the gas-phase dissociative electron attachment e⁻ + Ir(CO)(CNMe) → Ir(CNMe)⁻ + CO, CNMe: methyl isocyanide / B2GP-PLYP-D3(BJ)//ωB97X-D3(BJ) (remark: not checked against measurements; includes a large, rough spin-orbit shift) / thermochemical threshold energy at 0 K: 1.24 eV
aqueous oxidation of the Ge-Si bond of GeH-Si at a corner of a ten-atom cage cut from silicon and capped with H, as on a (111) face, with Si elsewhere (a cluster model of SiGe) by H2O2, 3 further explicit waters, etchant at 1 mol/L, multistep oxidation / PBE0-D3(BJ)/SMD//B3LYP-D4 (remark: this method missed its lab check; the change with temperature is unreliable; ωB97M-V's barriers for Ge and SiGe are far above those from measured etch rates) / log10 of the Eyring rate per bond in s⁻¹ (80 °C, 1 mol/L of etchant): -4.9
gaseous AsOF, name: fluorooxoarsenic / binary-encounter-Bethe (BEB) theory on Hartree-Fock orbitals with an ωB97M-V threshold (remark: not checked against measurements) / electron-impact ionization rate coefficient (Maxwellian electrons, kT = 2 eV): 4.9e-17 m³/s / electron-impact ionization rate coefficient (Maxwellian electrons, kT = 3 eV): 5.4e-16 m³/s / electron-impact ionization rate coefficient (Maxwellian electrons, kT = 5 eV): 4.5e-15 m³/s / electron-impact ionization rate coefficient (Maxwellian electrons, kT = 10 eV): 2.8e-14 m³/s
a-HfO2 functionalized with OH at 6.7 groups/nm², C atom (bonded to 2 H, N and C) of intact adsorbed BuNH2, coverage 0.84 per nm² / PBEsol ΔSCF on r2SCAN+rVV10 geometries (remark: its lab check passed, but had no case like this; one small patch, and a learned potential made the glass) / core-level C 1s binding energy (from the vacuum level of the adsorbate-free surface, calibrated to one measured line): 290.58 eV